hybrid DFT (HSE06) run on BaRaSr4S6 (space group C2/m) finished: average bond length from Ra to its 6 closest atoms = 3.215 Å, average bond length from Ba to its 6 closest atoms = 3.176 Å
PET-OMat-S (machine-learned potential) run on PtS (space group P42/mmc), +2% uniaxial strain along [100] finished: mean κ_lat (T = 300 K) = 55.72 W/(m·K), phonon thermal conductivity perpendicular to the c-axis at room temperature = 56.85 W/(m·K), lattice thermal conductivity in the c direction at room temperature = 53.45 W/(m·K), orientation-averaged phonon thermal conductivity at room temperature for isotopically pure material = 58.05 W/(m·K)
BEEF-vdW run on ordered Sr0.5Ca0.5Cd (space group Amm2), lattice fixed to that of SrCaAg2 finished: calculated bandgap = 0.00 eV
DFT-PBEsol run on ZrTiCSe (space group R3m) finished: electronic density of states near the Fermi level (within about 0.2 eV) = 0.174 states/eV per atom, mean Fermi speed = 3.354 10⁵ m/s, isotropic shear modulus μ (Hill approximation) = 124.9 GPa, VRH-averaged elastic modulus E = 301.3 GPa, C11 = 315.5 GPa, C12 = 80.43 GPa
r²SCAN+rVV10 run on SnGe7C4 (space group P3m1) finished: formation energy from the elements = 0.59 eV atom⁻¹
DFT (LDA) run on NbAu2 (space group P6/mmm), at 12 GPa finished: electronic density of states near the Fermi level (within about 0.2 eV) = 0.289 states/eV per atom, mean Fermi speed = 6.633 10⁵ m/s
SevenNet-0+D3(BJ) (machine-learned potential) run on C5H3ClN2O2 (space group P1), at 6 gigapascals (remark: without LO-TO splitting) finished: maximum zone-center phonon frequency (no LO-TO splitting) = 3344 1/cm
PET-OMat-S (machine-learned potential) run on CaLaZn4 (space group F-43m) finished: formation energy from the elements = -0.29 eV atom⁻¹
DFT-PBEsol run on Sn2PbSi (space group P-6m2), -3% uniaxial strain along [0001], other dimensions held (remark: without LO-TO splitting) finished: maximum zone-center phonon frequency (no LO-TO splitting) = 417 1/cm
PET-OMat-S (machine-learned potential) run on BaCu2GeS3Se (space group P1), ε_biax = +1% in the (100) plane (remark: doubtful: this method may have relaxed the cell to another structure than the given one) finished: volume = 24.7 A^3/atom
DFT-PBEsol run on CaScNi2Al4 (space group Amm2) finished: formation energy from the elements = -0.55 eV atom⁻¹
PET-OMat-S (machine-learned potential) run on PrInSe2 (space group Amm2) finished: formation energy from the elements = -1.28 eV atom⁻¹